First-principles data

## glassy InGaZnO₄, O atom (neighbours Ga at 1.87 Å (which has 4 O), Zn at 2.07 Å (2 O), In at 2.16 Å (5 O), Zn at 2.17 Å (4 O); 3.56 Å from the defect) at an O vacancy holding one H (charge -1; as H on metal; the missing O was bonded to 1 Ga and 2 Zn; nearest metals Zn at 1.9 Å, Ga at 2.0 Å, Zn at 2.1 Å, Ga at 2.6 Å and Zn at 2.9 Å)
r2SCAN ΔSCF results
remark: not checked against measurements; a learned potential made the glass; metals trap two of the electrons, and in HSE06 such forms are almost never as stable as charge +1; includes a lasting rearrangement of the glass; without the cell's charged background, about 0.2 eV higher per unit of positive charge
O 1s core-level binding energy shift relative to the O average in the defect-free film: 0.42 eV